First-principles data

crystal  symmetry  case  theory  remark  result
the reaction Si(CH3)(OC(CF3)(CHC(CF3)(O)))* → hfac* + SiCH3* on Ru(0001)  -  hfac: hexafluoroacetylacetonate  rev-vdW-DF2  this method missed its lab check  activation barrier relative to the adsorbed reactant 0.28 eV
hexagonal tantalum(III) nitride (TaN)  P-6m2  C interstitial migration, resting state: C_N + kicked-out N  r2SCAN+rVV10 on rescaled r2SCAN geometries  not checked against measurements; a lower path may have been missed  migration energy for three-dimensional diffusion excluding zero-point energy 3.15 eV; 3D diffusion barrier with r2SCAN zero-point correction 3.09 eV
α-cristobalite SiO2(101) with 4.9 Q³ silanols/nm²  -  surface O atom (bonded to Si, and to Zr of the adsorbate; 0.3 Å below the adsorbate-free surface's top heavy atom) beside the adsorbed product of the step O-Zr(C5H5)(NMe2)2* → O-ZrH(C5H5)(NMe2)* + MeN=CH2 (earlier: ZrCp(NMe2)3 binds at O-H and loses NMe2 as HNMe2), adsorbed at a surface density of 0.61 × 10¹⁴ per cm²  r2SCAN+rVV10  the product may have lower forms  r(O-Si) 1.61 Å; r(O_surf–Zr_ads) 1.98 Å
amorphous In-Ga-Zn-O (In:Ga:Zn = 3:1:2)  -  O atom (bonded to 1 In and 2 Ga; 2.53 Å from the defect) at interstitial H (charge -1; as H on metal; nearest metals In at 1.7 Å, Ga at 2.9 Å, In at 3.0 Å, In at 3.4 Å and In at 3.4 Å)  r²SCAN  such values missed their lab check; a learned potential made the glass; usually not the lowest form at this charge  ¹⁷O quadrupolar coupling constant C_Q 6.21 MHz; quadrupolar asymmetry parameter η_Q 0.16
a-HfO2 (6.7 OH/nm²)  -  reaction O-[C3H9Si]* + Hf(NMe2)4 → O-Hf(NMe2)3* + [C3H9Si]NMe2 (Hf(NMe2)4 = tetrakis(dimethylamido)hafnium) at a full inhibitor layer of chlorotrimethylsilane (bound by SiMe3Cl + H* → SiC3H9* + HCl; 2.5 per nm²), less one molecule per cell,, lateral cell area: 1.19 nm²  rev-vdW-DF2//r2SCAN+rVV10  not checked against measurements; from a constrained structure, not a true saddle; one patch of a glass that a learned potential made; other bonds change too  saddle-point energy relative to the isolated reactants 0.03 eV; activation energy from the adsorbed state 0.95 eV
gaseous InMe(O2CH)  -  name: (formato)(methyl)indium  ωB97X-D3(BJ)  -  vibrational zero-point energy 1.595 eV
cubic wolfram (W)  Im-3m  pure shear stress on the (123) plane in the [11-1] direction  r²SCAN  -  volumetric strain at a shear strain of 21% 1.9 %; volumetric strain at a shear strain of 22.5% 2.1 %; volumetric strain at a shear strain of 24.5% 2.4 %; volumetric strain at a shear strain of 28% 2.8 %
porous methylated silica glass (SiCOH) containing two CH3 groups per three Si (modeled by Si27C18O45H54)  -  reaction Si-O + NH3 → Si-NH2 + H-O of one molecule with one Si-O bond, at the bond site of the lowest-energy saddle point identified  rev-vdW-DF2 on r2SCAN+rVV10 geometries  barely checked against measurements; the glass is a bond-switching model; probably about 0.2 eV too low, to judge by coupled cluster on molecules  activation energy relative to the molecule's lowest-energy state next to the bond 0.95 eV
the gas-phase dissociation In(SiH3)3⁺ → In(SiH3)2⁺ + SiH3  -  -  ωB97M-V//ωB97X-D3(BJ)  not checked against measurements  reaction energy for dissociation at 0 K 0.66 eV
cubic carborundum (SiC)  F-43m  recoiling C atom, 20.6 eV PKA bonded to 4 Si, 184-atom supercell, 0 K, recoil along [0.17 -1 0.01], 48° from the direction to a bonded neighbor, impact parameter 0.7 Å relative to the C atom 4.3 Å ahead, single trajectory  RPBE on r2SCAN geometries  not checked against measurements  total formation energy of the relaxed residual defects 10.72 eV
gas-phase ligand-exchange reaction SnCl4 + BH3 → SnHCl3 + BH2Cl  -  -  PW6B95-D3(BJ)//ωB97X-D3(BJ)  not checked against measurements  enthalpy of activation at 298 K (singlet pathway, from separated reactants) -8.4 kJ mol⁻¹
amorphous InGaZnO4 of low density (4.75 g/cm³)  -  O atom (neighbours Zn at 1.87 Å (which has 4 O), Zn at 1.99 Å (4 O), Zn at 2.06 Å (5 O), In at 2.24 Å (5 O)), defect-free, quenched sample 3, 1 eV broadening, energy scale calibrated to ZnO's measured peak  r2SCAN with half a core hole  such values missed their lab check; a learned potential made the glass  O K-edge absorption onset at a cross section of 0.25 Mb 531.58 eV; intensity-weighted mean energy of the O K-edge absorption (528–548 eV) 539.02 eV; oxygen K-edge absorption peak energy (1st of 3 peaks) 534.0 eV; position of the 2nd of 3 oxygen K-edge absorption peaks 537.9 eV; position of the 3rd of 3 oxygen K-edge X-ray absorption peaks 542.5 eV